DFT results

In<sub>2</sub>SeS in R3m, No. 160, free-standing 2D crystal, 1 ML by PBE0@PBE (remark: doubtful) => electron affinity 3.95 eV
HfSiC<sub>2</sub> (11-20) in P3m1, No. 156, 10.0 Å slab by HSE06@PBE => calculated band gap 2.07 eV
antifluorite K<sub>2</sub>S (111), 4.2 Å slab by HSE06@PBE => calculated band gap 2.70 eV
GeSb<sub>2</sub>Se<sub>2</sub>Te<sub>2</sub>, V<sub>Ge</sub><sup>0</sup> defect in a sheet, cell size N<sub>atoms</sub> = 28 by r²SCAN+rVV10 => calculated widest gap near the Fermi level 0.774 eV, calculated gap between filled and empty levels 0.774 eV